Calculated properties

In-Zn-O in the amorphous phase (In:Zn at. ratio 1:5), Zn atom (bonded to 4 O; 3.40 Å from the defect) at an O vacancy (charge 0; the missing O was bonded to 4 Zn; nearest metals Zn at 1.6 Å, Zn at 1.7 Å, Zn at 1.8 Å, Zn at 2.5 Å and In at 3.0 Å) / DFT-r2SCAN (remark: such values missed their lab check; a learned potential made the glass; it may ionize in a larger cell) / quadrupole coupling C_Q of ⁶⁷Zn: 19.0 MHz / field-gradient asymmetry η: 0.64
In-Zn-O in the amorphous phase (In:Zn at. ratio 1:2), Zn atom (bonded to 3 O; to 4 O without the defect; 1.62 Å from the defect) at an O vacancy (charge 0; the missing O was bonded to 1 In and 2 Zn; nearest metals Zn at 1.6 Å, Zn at 1.6 Å, In at 1.9 Å, Zn at 3.3 Å and Zn at 3.4 Å) / HSE06 on r2SCAN geometries (remark: such values missed their lab check; a learned potential made the glass) / quadrupole coupling C_Q of ⁶⁷Zn: 30.6 MHz
Ga-Zn-O in the amorphous phase (Ga:Zn at. ratio 1:5), Zn atom (bonded to 4 O; 3.49 Å from the defect) at an O vacancy holding two H (charge 0; as two H on metals; the missing O was bonded to 4 Zn; nearest metals Zn at 2.0 Å, Zn at 2.1 Å, Zn at 2.4 Å, Zn at 2.8 Å and Zn at 2.9 Å) / LAK on r2SCAN geometries (remark: such values missed their lab check; a learned potential made the glass; includes a lasting rearrangement of the glass) / quadrupole coupling C_Q of ⁶⁷Zn: -36.9 MHz